Calculated properties

Compound  Symmetry  Functional  Computed band gap in the semiconducting spin channel [eV]
silver manganese chloride Ag3Mn2Cl8  C2/m  r2SCAN+U+rVV10  3.60
MnRh2TeO8  P2/m  r2SCAN+U  0.34